First-principles data

Crystal & Symmetry & Case & Method & Remark & Result & experiment \\
\hline
In$_{3}$S$_{4}$ & I4$_{1}$/amd & Zn-on-In substitution (ZnIn) (6-fold site), 1 in 12 & DFT-r2SCAN & doubtful: the k-mesh, or the interpolation on it, may be too coarse & lattice parameter a 7.749 angstrom; lattice constant c 10.96 angstrom & - \\
potassium cesium antimonide (110) surface & Fm$\bar{3}$m & 6.0 Å film & DFT-HSE06 & - & calculated lowest direct bandgap 0.563 eV & CsK2Sb (cubic, Fm-3m): band gap = 1.0 eV (p-type photocathode) \\
SnGe$_{2}$Si$_{5}$ & Pmm2 & C-on-Ge substitution (CGe) (site 2 of 2), 1 in 8 & DFT-PBEsol & - & substitution energy 1.66 eV & - \\
Pd$_{4}$RuSc$_{5}$ & P4/mmm & - & vdW-DF-C09 & doubtful: it includes the strain energy of another functional's geometry & formation energy -0.89 eV per atom & - \\
Ga$_{2}$Y$_{4}$N (001) surface & I4/mmm & 14.8 Å film & DFT (LDA) & - & density of states N(E) averaged over approximately E$_{F}$ ± 0.2 eV 0.507 states/eV per atom & - \\
Ga$_{2}$ZnGeO$_{6}$ & P$\bar{3}$m1 & Se-on-O substitution (SeO) (next to 3 Ga), 1 in 24 & MS0 & - & calculated occupied-unoccupied gap 0.000 eV & - \\
SnSrK$_{2}$Cl$_{6}$ & R3 & Ba-on-K substitution (BaK) (site 2 of 2), 1 in 6 & DFT (LDA) & doubtful: it includes the strain energy of another functional's geometry & substitution energy -0.27 eV & - \\
CoPt2Cu & I4/mmm & (100) surface, 3.8 Å film & PET-OMat-S (machine-learned potential) & - & surface energy per unit area 1.89 J m⁻² & - \\
AlCo$_{4}$Y & P$\bar{6}$m2 & Pt-on-Co substitution (PtCo) (6-fold site), 1 in 24 & DFT-PBEsol & - & substitution energy -0.72 eV & - \\
manganese ditelluride & P$\bar{3}$m1 & - & r²SCAN+rVV10 & - & density of states N(E) averaged over approximately E$_{F}$ ± 0.4 eV 0.389 states/eV per atom; spin polarization around the Fermi energy 63.22 %; highest spin magnetic moment among all atomic sites 3.699 μ_B & MnTe2 (pyrite, Pa-3): ordered moment = 5 μB (for Mn) \\
Al$_{6}$CuRu$_{3}$ & Amm2 & neutral Al-on-Ru antisite (AlRu) (next to 9 Al, 4 Cu and 1 Ru), 30-atom cell, from the pure elements & r²SCAN+rVV10 & - & E$_{form}$ 1.64 eV & - \\
SnCo$_{3}$Nb$_{2}$ & - & (10$\bar{1}$0) surface slab, about 9 Å thick (on the ordered crystal's own axes), with Rh for the outermost Co & HSE03+SOC & - & work function Φ 4.40 eV & - \\
Cd6S5Se & P2/m & Te substituting for Se, 1 in 4 & DFT-r2SCAN & - & lattice parameter a 6.756 angstrom; unit cell dimension b 3.899 angstrom; lattice constant c 9.548 angstrom; mean distance between the dopant and its 6 nearest neighbours 2.901 angstrom; volumetric strain based on volume per atom 1.114 % & - \\
CdCu$_{2}$SiS$_{4}$ & Pmn2$_{1}$ & Sb-on-Si substitution (SbSi), 1 in 4 & DFT-HSE06 & - & calculated width of the largest electronic gap close to E$_{F}$ 0.770 eV; calculated occupied-unoccupied gap 0.598 eV; net magnetic moment of the simulation cell (spin only) 1 μ_B; highest spin magnetic moment among all atomic sites 0.183 μ_B & undoped CdCu2SiS4 (wurtz-stannite, Pmn21): band gap = 2.45 eV (300 K, indirect) \\
Ga$_{3}$ZnTi$_{12}$ & P4/mmm & In-on-Ga substitution (InGa) (site 2 of 2), 1 in 6 & DFT-r2SCAN & - & lattice parameter a 4.030 angstrom; lattice constant c 16.05 angstrom; mean distance between the dopant and its 12 nearest neighbours 2.894 angstrom; volumetric strain based on volume per atom 1.454 % & - \\
Y$_{3}$Ca$_{2}$LiS$_{6}$ & C2/m & - & DFT-r2SCAN & - & ρ$_{calc}$ 3.522 g cm⁻³; mean NN distance 2.763 angstrom; lattice parameter a 6.776 angstrom; unit cell dimension b 11.73 angstrom; lattice constant c 6.861 angstrom; angle β between the conventional lattice vectors a and c 109.2 degrees & - \\